DFT results

When Hf3ZrO8 (P-4m2) (-2% biaxial strain in the (110) plane) is calculated with PBEsol, the minimum optical phonon frequency ω_min at the Γ point (imaginary modes negative) is 54.05 cm⁻¹, the average high-frequency dielectric constant is 5.299 and the n∞ (orientational average) is 2.302.
When tetragonal Cu₂Au₂O₃ (I4₁/amd) (using the Ag₂Cu₂O₃ cell parameters) is calculated with r²SCAN, the spin polarisation in the vicinity of the Fermi level is -3.52 %.